| Crystal | System | Functional | Remark | Effective coordination number of H | Mean bond length of H [Å] |
|---|---|---|---|---|---|
| tetragonal P42/nmc HfO₂ co-doped with Al on 3.12% of cation sites and H on 1.56% of anion sites | relaxed lattice parameters and positions (zero stress), one Hf₃₁AlO₆₃H SQS, no configurational averaging | r²SCAN+rVV10 | the tetragonal cell is distorted, and is tetragonal only on average | 2.1 | 2.063 |
| non-polar orthorhombic (Pbcn) HfO2 with N on 1.56% of the anion sites and H on 1.56% of the anion sites | variable-cell relaxation to zero stress, Hf₃₂O₆₂NH supercell | r²SCAN+rVV10 | - | 2.9 | 2.200 |